Simulation summary

compound  symmetry  functional  bulk modulus K [GPa]
ScHf2TiP4  P2/m  DFT (r2SCAN)  123
Ta2Ru6C (tantalum ruthenium carbide)  Fm-3m  DFT (r2SCAN)  311
ThAu2In intermetallic  Fm-3m  DFT (r2SCAN)  111
La2Ag3Ga intermetallic  Pmm2  DFT (r2SCAN)  61